* polar orthorhombic (Pca21) Hf0.5Zr0.5O2 with Se on 6.25% of the anion sites, fully relaxed Hf16Zr16O60Se4 supercell, one special quasi-random structure: r2SCAN+rVV10 average effective coordination number of Hf 6.3, mean bond length at Hf sites 2.140 Å, average effective coordination number of Zr 6.3, mean bond length at Zr sites 2.160 Å, average effective coordination number of O 3.3, mean bond length at O sites 2.145 Å
* Hf0.5Zr0.5O2 in the centrosymmetric, antipolar orthorhombic Pbca structure, in-plane lattice fixed to the polar phase's (101) plane at +3% biaxial strain, most stable orientation of this phase, one Hf16Zr16O64 special quasirandom structure: r2SCAN+rVV10 average effective coordination number of Hf 6.8, mean bond length at Hf sites 2.147 Å, average effective coordination number of Zr 6.8, mean bond length at Zr sites 2.158 Å, average effective coordination number of O 3.4, mean bond length at O sites 2.152 Å
* tetragonal-phase Hf0.5Zr0.5O2 (P42/nmc) with substitutional nitrogen on 3.12% of the anion sublattice and 1.56% of oxygen sites left empty as compensating vacancies, in-plane lattice fixed to the polar phase's (111) plane at 0% biaxial strain, most stable orientation of this phase, one Hf16Zr16O61N2 special quasirandom structure: r2SCAN+rVV10 average effective coordination number of Hf 6.6, mean bond length at Hf sites 2.139 Å, average effective coordination number of Zr 6.7, mean bond length at Zr sites 2.160 Å, average effective coordination number of O 3.4, mean bond length at O sites 2.149 Å
* polar orthorhombic (Pca21) Hf0.5Zr0.5O2 with Sc on 12.5% of the cation sites and compensating vacancies on 3.12% of the O sites, (001) film at 0% biaxial strain, one quasi-random Hf14Zr14Sc4O62 cell: r2SCAN+rVV10 average effective coordination number of Hf 6.7, mean bond length at Zr sites 2.137 Å